Calculated properties

Pt8Ga (space group I4/mmm), (100) surface, 8.3 Å film by r2SCAN meta-GGA => electron work function 5.2 eV
CsSeTeTi (space group Cc) by HSE06 hybrid DFT => B$_{0}$ 12 GPa